Computed values

CrH2 (I4/mmm); r2SCAN; average Bader volume per Cr atom: 10.0 Å³; average Bader volume per H atom: 5.1 Å³
tetragonal WRh4Zn3 (P4/mmm); r2SCAN; average Bader volume per W atom: 13.4 Å³; average Bader volume per Rh atom: 16.1 Å³; average Bader volume per Zn atom: 10.6 Å³
RbVSbI6 (P312); r²SCAN+U+rVV10; average Bader volume per Rb atom: 30.2 Å³; average Bader volume per V atom: 13.5 Å³; average Bader volume per Sb atom: 23.2 Å³; average Bader volume per I atom: 51.6 Å³
cubic UNiSn (F-43m); r2SCAN; average Bader volume per U atom: 22.5 Å³; average Bader volume per Ni atom: 16.8 Å³; average Bader volume per Sn atom: 26.3 Å³
rhombohedral Sc8CAs3Se4 (R-3m); r2SCAN; average Bader volume per Sc atom: 11.0 Å³; average Bader volume per C atom: 21.0 Å³; average Bader volume per As atom: 28.8 Å³; average Bader volume per Se atom: 29.3 Å³
monoclinic Li4SeO5 (C2/c); r2SCAN; average Bader volume per Li atom: 2.9 Å³; average Bader volume per Se atom: 7.4 Å³; average Bader volume per O atom: 15.4 Å³
Y2Pt3CuSi4 (P-4m2); r2SCAN; average Bader volume per Y atom: 14.8 Å³; average Bader volume per Pt atom: 25.0 Å³; average Bader volume per Cu atom: 13.9 Å³; average Bader volume per Si atom: 12.5 Å³
tetragonal LaAgAuSi2 (I-4m2); r2SCAN; average Bader volume per La atom: 21.5 Å³; average Bader volume per Ag atom: 18.6 Å³; average Bader volume per Au atom: 22.8 Å³; average Bader volume per Si atom: 17.6 Å³